Compound; Case; Theory; Remark; ΔBE(Zn 2p) relative to the Zn mean in the defect-free film [eV]
amorphous InGaZnO4 generated with a cooling rate of 3 K/ps; "Zn atom (neighbours O at 1.97, 2.05, 2.14 and 2.32 Å; H at 1.65 Å; nearest metal Zn at 2.70 Å; 1.65 Å from the defect) at interstitial H (charge -1; as H on metal; nearest metals Zn at 1.6 Å, Zn at 1.8 Å, Ga at 3.0 Å, Zn at 3.4 Å and Zn at 3.4 Å)"; HSE06 ΔSCF on r2SCAN geometries; "not checked against measurements; a learned potential made the glass; usually not the lowest form at this charge; includes a lasting rearrangement of the glass; without the cell's charged background, about 0.2 eV higher per unit of positive charge"; 0.15